Simulation summary

BaNiCu2 (space group R-3m) by DFT-PBEsol → density of states within about 0.2 eV of the Fermi energy 0.565 states/eV per atom, average Fermi velocity 4.552 10⁵ m/s, arithmetic mean of the Voigt and Reuss shear moduli 24.30 GPa, E_VRH 64.82 GPa, elastic stiffness constant C11 151.7 GPa, elastic stiffness constant C12 57.70 GPa
ordered HgW0.5Mo0.5N2 (space group P-6m2) by AM05 → density of states within about 0.2 eV of the Fermi energy 0.406 states/eV per atom
TaPt2S4Te2 (space group C2/m), +4.5% biaxial strain in (001), no Poisson relaxation by BEEF-vdW → density of states within about 0.2 eV of the Fermi energy 0.550 states/eV per atom
BiTe (space group Fm-3m) by DFT-PBEsol → density of states within about 0.2 eV of the Fermi energy 0.759 states/eV per atom, average Fermi velocity 12.25 10⁵ m/s
MgTaIr2 (space group P4/mmm) by vdW-DF → density of states within about 0.2 eV of the Fermi energy 0.689 states/eV per atom, average Fermi velocity 4.131 10⁵ m/s
MoZrN2 (space group P-6m2) by PBEsol+SOC → density of states within about 0.2 eV of the Fermi energy 0.451 states/eV per atom
Sc4ZrCd5 (space group P4/mmm) by DFT-PBEsol → density of states within about 0.2 eV of the Fermi energy 1.071 states/eV per atom, arithmetic mean of the Voigt and Reuss shear moduli 35.02 GPa, E_VRH 91.79 GPa, elastic stiffness constant C11 99.65 GPa, elastic stiffness constant C12 70.44 GPa, elastic stiffness constant C13 72.36 GPa
UFeS3 (space group Cmcm), +1.6% uniaxial strain along [001] by PBEsol+SOC → density of states within about 0.2 eV of the Fermi energy 1.385 states/eV per atom, highest spin magnetic moment among all atomic sites 1.516 μB, maximum on-site orbital magnetic moment (absolute value) 1.821 μB
Zr2VSb (space group P4/mmm), using the Zr2NbSb cell parameters by DFT-r2SCAN → density of states within about 0.2 eV of the Fermi energy 0.749 states/eV per atom, average Fermi velocity 3.228 10⁵ m/s
AgNi3Al4 (space group P4/mmm) by AM05 → density of states within about 0.2 eV of the Fermi energy 0.336 states/eV per atom
CuSn2Te3 (space group Immm) by DFT-r2SCAN → density of states within about 0.2 eV of the Fermi energy 0.364 states/eV per atom
Zr2Si (space group I4/mcm), -0.75% strain applied along the [001] axis by DFT-PBEsol → density of states within about 0.2 eV of the Fermi energy 0.520 states/eV per atom, strain-induced change in total energy 0.702 meV/atom, σ_uniaxial (tensile > 0) -1.605 GPa
Pd6CuAl2 (space group Fmmm) by PBEsol+SOC → density of states within about 0.2 eV of the Fermi energy 0.349 states/eV per atom
RbBiV2O6 (space group I-42m) by DFT-PBEsol → density of states within about 0.2 eV of the Fermi energy 0.400 states/eV per atom, DOS spin polarization near EF 1.96 %, highest spin magnetic moment among all atomic sites 0.306 μB
MnAu3Cd (space group P2_1/m) by DFT-r2SCAN → density of states within about 0.2 eV of the Fermi energy 0.327 states/eV per atom, DOS spin polarization near EF -16.72 %, highest spin magnetic moment among all atomic sites 4.353 μB
Ti3MoSi4 (space group Pmmm), +3% (001) biaxial strain by rSCAN → density of states within about 0.2 eV of the Fermi energy 0.544 states/eV per atom